First-principles data

Crystal; Symmetry; System; Theory; Remark; Result
reaction Al(Me-amd)I* → Al(Me-amd)* + I* on Al/Cu-terminated η2-CuAl(001) (axes b < c < a); -; Me-amd: N,N'-dimethylacetamidinate; RPBE//rev-vdW-DF2; this method puts whole depositions too far uphill; energy of reaction with all species adsorbed separately 0.77 eV
low-cristobalite SiO₂(101) (single-silanol coverage: 4.9 nm⁻²); -; "band of the bend of OH bonded to Sn (mixed with the bend of OH bonded to Si; one mode per cell) at the reacting site after the step Sn-O-H* + HfCl4 → Sn-O-HfCl3* + HCl (earlier: SnCl4 binds at O-H and loses Cl as HCl, then H2O replaces the grafted group's Cl with OH, releasing HCl (three times)), supercell cross-section 1.6 nm²"; PBEsol; "not checked against measurements; the product may have lower forms; rough, from few k-points"; infrared intensity per cell, sum of the two in-plane polarizations 200 km/mol
OsAl; Pm-3m; dissolved Mn, rich limits set by the pure elements or spontaneous vacancies, ignoring other compounds; optB86b-vdW on r2SCAN geometries; "the same calculation in r2SCAN missed its lab check; this route is in doubt"; "Os-rich equilibrium activation enthalpy of diffusion via V_Os, with its most stable site as the zero of energy 4.36 eV; equilibrium activation energy Q for diffusion via Os vacancies in the Al-rich limit, measured from its lowest-energy site 3.37 eV"
bixbyite Y₂O₃; -; Ca-for-Y substitution next to a Ca-for-Y substitution, charge -1, spin 1/2, on the Y site with 6 O at a mean 2.28 Å and the Y site with 6 O at a mean 2.28 Å, about C1 symmetry, nucleus: O with 2 Y at 2.29 to 2.32 Å and 2 Ca at 2.49 to 2.63 Å, with the most spin; r2SCAN on HSE06 geometries; this charge is never the stable one; "¹⁷O NQCC -13.1 MHz; atomic spin population (Voronoi partitioning) 0.721 electrons"
bare GaP(110) surface; -; neutral B atom on Ga's site, periodic surface cell, 1.25 nm²; rev-vdW-DF2//r2SCAN+rVV10; r2SCAN+rVV10 missed its lab check; "surface segregation energy from the 6th atomic layer, negative if favorable -0.05 eV; 6th-to-2nd-layer segregation energy, negative when segregation is favoured -0.11 eV; ΔE_seg from layer 6 to layer 3, negative when the atom prefers layer 3 -0.06 eV; E_seg(6→4), negative = favourable -0.03 eV"
amorphous GeSe₂ network; -; reaction Ge-Se + HCl → Ge-Cl + H-Se of one molecule with one Ge-Se bond, a single typical 2.35 Å bond between the attacked Ge (bound to 4 Se) and the leaving Se (bound to 2 Ge, bond angle 107°); rev-vdW-DF2 on r2SCAN+rVV10 geometries; "barely checked against measurements; a learned potential made the glass; probably about 0.2 eV too low, to judge by coupled cluster on molecules; the highest of 2 saddles"; "saddle-point energy (isolated molecule + pristine glass taken as zero) 0.89 eV; ΔE‡ relative to the molecule's lowest minimum beside the bond 0.62 eV"
OH adsorbed on the (111) face of rhodium already covered with 1.3 cyclopentadienyl ligands per square nanometer; -; cell cross-section 1.57 nm^2; r2SCAN+rVV10//rev-vdW-DF2; "the same calculation in rev-vdW-DF2 missed its lab check on clean surfaces; the slab's lower magnetic state isn't used; the clean surface's cell may differ in width"; weakening of adsorption relative to the clean surface (positive if weaker) 0.03 eV
SiCl4 adsorbed on Co/Si-terminated CoSi(100) precovered with 6.8 Cl per nm²; -; 1.17 nm² cell; r2SCAN+rVV10//rev-vdW-DF2; "the same calculation in rev-vdW-DF2 missed its lab check on clean surfaces; the slab's lower magnetic state isn't used; it binds differently on the clean surface"; weakening of adsorption relative to the clean surface (positive if weaker) 0.34 eV
ZnSe (F-43m) with Na on 3.12% of the Zn sites (6.9×10²⁰ cm⁻³); -; periodic array of neutral dopants, at the undoped r2SCAN lattice, no spin-orbit coupling; HSE06 on r2SCAN geometries; not checked against measurements; "VBM energy of the doped crystal relative to the pristine VBM, after alignment at the host cores 0.094 eV; Bloch character retained by the valence band edge 93 %; VBM weight on Na 0.1 %; ΔE_C on doping (host-core aligned) 0.104 eV; retained spectral weight at the conduction band minimum (CBM) 96 %; Na contribution to the conduction band minimum 0.2 %"
h-BN; -; B on the N site, net spin moment: 0 μB for charge 0, 1 μB for charge -1; r2SCAN; this method missed its lab check; "acceptor ionization energy (0/−) 2.74 eV; (0/−) acceptor level below the conduction band 2.05 eV"
tetragonal Zn₂SnO₄; No. 91; Na-for-Sn substitution; r2SCAN; -; "unpaired-electron count n_unp at a net charge of +1 0.0; unpaired-electron count n_unp at a net charge of 0 1; unpaired-electron count n_unp at a net charge of -1 0.0; unpaired-electron count n_unp at a net charge of -2 1; unpaired-electron count n_unp at a net charge of -3 0.0"
monoclinic HfO₂; No. 14; Mg-for-Hf substitution next to a Sn-for-Hf substitution, charge -1, spin 1/2, about C1 symmetry, nucleus: O with 1 Hf at 2.17 Å, 1 Mg at 2.17 Å and 1 Sn at 2.21 Å, with the most spin; r2SCAN on HSE06 geometries; "this charge is never the stable one; in a test radical the isotropic part was over 25% off the all-electron value"; "a_iso(¹⁷O) -88.2 MHz; ¹⁷O anisotropic HFCC A_aniso (A∥ = A_iso + 2A_aniso) -115 MHz"
β-Ga₂O₃; No. 12; Hf-for-Ga substitution next to a Ga vacancy defect, Ga sites: CN = 4 to O, d_avg = 1.84 Å, and CN = 4 to O, d_avg = 1.84 Å, M = 1 μB (q = -1), 0 μB (q = -2), metastable at q = -1; r2SCAN; "it has rearranged away from the named sites; one charge is never the lowest (negative U); such energies were too low in their lab check"; E_em^vert (e⁻ capture, initial q = -1) 1.21 eV
In-Ga-O in the amorphous phase (In:Ga at. ratio 1:1); -; "In atom (bonded to 5 O; to 6 O without the defect; 2.63 Å from the defect) at an O vacancy (charge 0; the missing O was bonded to 3 In and 1 Ga; nearest metals Ga at 1.6 Å, In at 2.1 Å, In at 2.3 Å, In at 2.6 Å and In at 3.2 Å)"; r2SCAN; "not checked against measurements; a learned potential made the glass; with the core hole its sign may differ"; "initial-state contribution to the In 1s binding energy shift from the average over In atoms in the defect-free film 0.07 eV; In 1s binding energy shift without final-state effects, relative to the same atom in the absence of the defect 0.05 eV"
H-terminated Si(110) (one H per surface Si atom); -; etch step Cl2(g) → Cl (on a further Si) + Cl (on the site's own Si and its neighbour Si), with the surface's Si-Si and Si-Si parted (the first reaction of Cl2 near the Si-Si back bond of (*Si)(*SiH)2SiCl), supercell cross-section 1.25 nm²; r2SCAN+rVV10; "this method missed its lab check on barriers; a lower path may exist; another bond may react more easily"; "E_act (adsorbed reactants → TS) 0.66 eV; barrier height relative to the separated reactants 0.46 eV; E_a,rev 1.04 eV; effective activation energy E_a,eff (greatest rise from any state to any later state) 0.66 eV"
Ga-Zn-O in the amorphous phase (Ga:Zn at. ratio 2:1); -; "Ga atom (neighbours O at 1.81, 1.83 and 1.96 Å; H at 1.68 Å; nearest metal Ga at 2.85 Å; 1.68 Å from the defect) at an O vacancy holding two H (charge +2; as one H on metal and a hydroxyl; the missing O was bonded to 2 Ga and 1 Zn; nearest metals Ga at 1.8 Å, Ga at 1.9 Å, Zn at 3.2 Å, Ga at 3.4 Å and Ga at 3.5 Å)"; HSE06 ΔSCF on r2SCAN geometries; "not checked against measurements; a learned potential made the glass; without the cell's charged background, about 0.2 eV higher per unit of positive charge"; ΔE_B(Ga 2p) with respect to the pristine-film Ga average 0.55 eV